{"compound": "a-InGaZnO4 at a low density of 5.53 g/cm³", "system": "In atom (bonded to 5 O at 2.06 to 2.23 Å), defect-free, melt-quenched sample 2", "method": "r²SCAN", "remark": "such values missed their lab check, which had only other elements; a learned potential made the glass", "C_Q (e²qQ/h) of ¹¹⁵In [MHz]": 297, "asymmetry ηQ of the quadrupole coupling tensor": 0.67}